formula; symmetry; method; V/N [Å³ per atom]
LuYIr2; #225; DFT-PBE; 19.6